Task: estimate the r2SCAN ΔSCF on r2SCAN+rVV10 geometries result for a surface Ru atom (bonded to H, O and 9 Ru; 1.1 Å below the adsorbate-free surface's top heavy atom; one of 2 alike) beside reacted SiHCl3 (split into Cl2Si (on O and Ru), H (on Ru) and Cl (on Ru)) on Ru(0001), with a quarter layer of O in hcp hollows (2×2) (coverage 0.99 per nm²) (remark: its lab check passed, but had no case like this; other products may be lower).
Answer: Ru 3d5/2 core-level binding energy relative to EF (calibrated against one experimental peak) 280.04 eV, ΔEB(Ru 3d5/2) relative to the substrate line 0.04 eV, initial-state Ru 3d5/2 chemical shift referenced to the substrate signal 0.12 eV and final-state relaxation term in BE(Ru 3d5/2) − BE(substrate Ru 3d5/2) -0.08 eV

Q: What does r2SCAN ΔSCF on r2SCAN+rVV10 geometries give for a surface Ru atom (bonded to H, 6 Al and 4 Ru; level with the adsorbate-free surface's top heavy atom; one of 2 alike) beside reacted H2S (split into S (on Al and Ru) and 2 × H (on Ru)) on pristine RuAl (110) facet (coverage 1.00 per nm²) (remark: its lab check passed, but had no case like this; its calibration, in a metal, may not carry over; other products may be lower)?
A: The Ru 3d5/2 core-level binding energy relative to EF (calibrated against one experimental peak) is 278.65 eV.